TiNi3Zn2 (space group P4/mmm), (110) surface, 7.7 Å film
functional: GGA-PBEsol
density of states within about 0.2 eV of the Fermi energy: 0.711 states/eV per atom